Ti₆CSe₂ (#12), (001) in-plane biaxial strain of -1.2%
functional: rMS-RPBEl
density of states within about 0.2 eV of the Fermi level: 0.644 states/eV per atom

FePt2Ni (P2/m)
functional: r2SCAN+SOC
density of states within about 0.2 eV of the Fermi level: 0.698 states/eV per atom
largest spin moment on one atom: 3.240 μB
largest orbital moment on one atom, in size: 0.068 μB

Co₂Si₃ (#164), lattice fixed to that of Co₂Al₃
functional: r2SCAN meta-GGA
density of states within about 0.2 eV of the Fermi level: 0.336 states/eV per atom

AlAgF6 (R-3)
functional: TM
remark: doubtful: a missing or small moment may come from starting with too little spin, or none
density of states within about 0.2 eV of the Fermi level: 1.313 states/eV per atom

MnP-type PdSi (Pnma), +0.75% uniaxial strain along [010]
functional: r2SCAN meta-GGA
density of states within about 0.2 eV of the Fermi level: 0.228 states/eV per atom
energy relative to the unstrained cell: 0.286 meV/atom
uniaxial stress, positive in tension: 0.827 GPa

InHgBa (#194)
functional: PBEsol+D3(BJ)
remark: doubtful
density of states within about 0.2 eV of the Fermi level: 0.722 states/eV per atom

Mo2Ru3 (P3m1), +1.5% uniaxial strain along [0001]
functional: DFT-LDA
density of states within about 0.2 eV of the Fermi level: 0.929 states/eV per atom

Mg4HgSe5 (I4/mmm)
functional: r2SCAN meta-GGA
density of states within about 0.2 eV of the Fermi level: 0.071 states/eV per atom

MgSi₁₂, isolated sheet
functional: DFT-LDA
remark: doubtful
density of states within about 0.2 eV of the Fermi level: 0.366 states/eV per atom

1T-ZrTe₂ (#164), -1% axial strain in the [112̄0] direction
functional: r2SCAN meta-GGA
density of states within about 0.2 eV of the Fermi level: 0.237 states/eV per atom
mean Fermi velocity: 4.079 10⁵ m/s

Al₂NiIr₂MnNb₂ (#115)
functional: DFT-LDA
density of states within about 0.2 eV of the Fermi level: 0.617 states/eV per atom

V₂Ru₂CN₃ (#65)
functional: MVS
density of states within about 0.2 eV of the Fermi level: 0.806 states/eV per atom